Calculated properties

Sn5MgO6 in #6 by r2SCAN+D3(BJ) -> mean Mg-site bond distance (CN = 4) 1.992 Å
Mg2Sn2GeO8 in #12 by r2SCAN meta-GGA -> mean Mg-site bond distance (CN = 4) 1.951 Å
MgSnO2 in P21/m by DFT (PBEsol) -> mean Mg-site bond distance (CN = 4) 2.006 Å
Mg4SSe2Te in Pm by DFT (PBE) -> mean Mg-site bond distance (CN = 4) 2.621 Å